DFT results

hydroxylated α-cristobalite SiO2(101) (single silanols, 4.9 OH/nm²), band of the Zn-C stretch of CH2 bonded to C and Zn (mixed with the bend of OH bonded to Hf and Si; one mode per cell) at the reacting site after the step Hf-O-H* + ZnEt2 → Hf-O-ZnEt* + C2H6 (earlier: HfCl4 binds at O-H and loses Cl as HCl, then H2O replaces the grafted group's Cl with OH, releasing HCl (three times)), in-plane cell area of 1.6 nm²
functional: rev-vdW-DF2
remark: the product may have lower forms
average interatomic distance in the bonds that stretch: 1.926 Å